DFT results

With BLYP, we obtain for orthorhombic BiSbSn₂O₇ (Imma, #74) (remark: doubtful: it includes the strain energy of another functional's geometry) an energy of mixing from Bi2Sn2O7 and Sb2Sn2O7 in the Fd-3m structure of -0.922 meV/atom.